CH2CCCHCHC adsorbed on Rh(211) was studied in RPBE//rev-vdW-DF2 (remark: the same calculation in rev-vdW-DF2 missed its lab check), where its reaction energy of formation from gaseous CH4 and gaseous H2 equals 7.75 eV. a NaCl-type MgO–CaO superlattice with (001) orientation (3 and 1 cation planes in turn, stress-free, space group P4/mmm, pseudocubic axes a ≤ b) was studied in PBEsol on r2SCAN+rVV10 geometries (remark: not checked against measurements), where its ⟨Z*aa⟩ of O equals -2.13 e, its mean O BEC along b equals -2.13 e and its average dynamical effective charge of oxygen in the c direction equals -2.05 e.